* Zn2SnO4 (P4122) with Mo on 25% of the Sn sites (3.1×10²¹ cm⁻³), periodic array of neutral dopants, at the undoped r2SCAN lattice, no spin-orbit coupling: TASK on r2SCAN geometries (remark: not checked against measurements) computed first moment of the lowest majority-spin in-gap impurity band above the VBM 1.92 eV, computed low-energy edge of the first majority-channel impurity band in the forbidden gap, referenced to the valence band edge 1.78 eV, computed top of the lowest majority-spin impurity-derived gap band above E_v 2.05 eV, lowest in-gap impurity-band filling (majority spin) 100 %, localisation on the Mo atom of the lowest majority-spin in-gap impurity band 73 %, molybdenum-neighbour weight of the lowest majority-spin impurity band in the gap 17 %
* AlN (P63mc) with C on 2.78% of the Al sites (1.3×10²¹ cm⁻³), periodic array of neutral dopants, at the undoped r2SCAN lattice, site symmetry m, no spin-orbit coupling: LAK on r2SCAN geometries (remark: not checked against measurements) computed first moment of the lowest majority-spin in-gap impurity band above the VBM 0.97 eV, computed low-energy edge of the first majority-channel impurity band in the forbidden gap, referenced to the valence band edge 0.86 eV, computed top of the lowest majority-spin impurity-derived gap band above E_v 1.05 eV, lowest in-gap impurity-band filling (majority spin) 100 %, localisation on the C atom of the lowest majority-spin in-gap impurity band 1 %, carbon-neighbour weight of the lowest majority-spin impurity band in the gap 70 %